| Crystal | Space group | System | Theory | Remark | Result |
|---|---|---|---|---|---|
| AlInCu2Se3S | P1 | - | the study of doping limits (r2SCAN, against HSE06's band edges) | - | n-type dopability limit below the conduction-band minimum (CBM) 0.40 eV; E_F − E_V at the p-type doping limit -0.12 eV; larger of the n-type and p-type doping limits 0.40 eV |
| ZnAu2Co2Ti4 | I4/mmm | - | r2SCAN | - | mean atomic volume 15 Å³/atom |
| Sc3Ti2Si3 | P63/mcm | - | r2SCAN | - | bulk modulus 100 GPa |
| CoIr2 | P63/mmc | - | LDA | - | shear modulus of elasticity 210 GPa; E 525 GPa |
| powellite (MoCaO4) | - | - | r2SCAN+U | - | area-weighted mean surface energy from the Wulff construction 0.64 J m⁻²; area fraction of the dominant facet family in the Wulff shape 40 %; particle flatness (Wulff model) 1.17; elongation of the equilibrium crystal habit 1; sphericity Ψ of the equilibrium particle shape 0.94; formation energy of a 5 nm nanoparticle -2.596 eV per atom |
| PtCo3Ag3O8 | P2/m | treated as non-magnetic | r2SCAN+U+rVV10 | - | ΔE_f -0.8 eV per atom |
| Mo7Al5N14 | Cmcm | - | r2SCAN | - | energy above the convex hull of competing phases 47 meV per atom; Fermi-level density of states 0.14 per eV per atom |
| Ru10Ta19Sr | P4/mmm | - | r2SCAN | the magnetic order is undecided | largest site-resolved magnetic moment 0.21 μ_B; magnetization 0.01 T; absolute DOS spin polarization at E_F 13 %; lowest energy among non-FM spin configurations, referenced to FM -4 meV per magnetic atom |
| Sr2MgP2 | Cmc21 | - | LAK | - | mass density 3.19 g/cm3; energy above the convex hull of competing phases -13 meV per atom |
| Sc2HgB3 | P-3m1 | (0001) surface | r2SCAN+rVV10 | - | work function Φ 4.3 eV |
| Al7ZnAg8O16 | R-3m | - | r2SCAN | - | largest site-resolved magnetic moment 0.10 μ_B; magnetization 0.03 T; lowest energy among non-FM spin configurations, referenced to FM 40 meV per magnetic atom |
| Rb2CaSiO4 | Pca21 | - | r2SCAN | - | mass density 3.56 g/cm3; energy above the convex hull of competing phases 17 meV per atom; cohesive energy (E_coh) 5.12 eV per atom |